When intermetallic ScTi4Ir5 [P4/mmm] is calculated with PBEsol, the electronic DOS in a window of about ±0.2 eV centered on the Fermi energy is 0.824 states/eV per atom. When a thin film exposing the (10-10) face of intermetallic RhIn2 (about 13 Å thick, with Mg for the outermost In) is calculated with v2-sregTM, the electronic DOS in a window of about ±0.2 eV centered on the Fermi energy is 0.464 states/eV per atom.